At the rev-vdW-DF2 level, the band of the symmetric Si-Cl stretch of Cl bonded to Si (mixed with the torsion of OH bonded to Si; skeletal bend at Si bonded to two Cl and two O; one mode per cell) at the reacting site after the step O-H* + O-SiCl3* → (O)2SiCl2* + HCl (earlier: SiCl4 binds at O-H and loses Cl as HCl) on amorphous SiO2 with 4.1 OH per nm² (1.5 nm² cell) (remark: one small patch, and a learned potential made the glass; the product may have lower forms) shows a d_avg of the bonds involved in the stretching mode of 2.031 angstrom.
According to DFT-PBEsol, the band of the Si-H stretch of SiH bonded to three Si (one mode per cell) at the reacting site before the step Si-H* + BCl3 → Si-BCl2* + HCl on H/Si(100)-(2×1) at 1 ML coverage (one H on each dimerized Si) (slab model with a cell area of 1.2 nm²) has a d_avg of the bonds involved in the stretching mode of 1.506 angstrom.
At the r2SCAN+rVV10 level, the band of the N-H stretch of weakly hydrogen-bonded NH bonded to two Si (one mode per cell) at the reacting site after the step N-H* + SiH2I2 → N-SiH2I* + HI on β-Si₃N₄(0001) covered with NH₂ (6.0 nm⁻²) and NH (6.0 nm⁻²) (slab model with a cell area of 1.5 nm²) (remark: the product may have lower forms) shows a d_avg of the bonds involved in the stretching mode of 1.016 angstrom, a Cartesian harmonic force constant k coupling the two atoms along their bond of 39.9 eV/Å² and a H-bond length d(H···N) of 2.48 angstrom.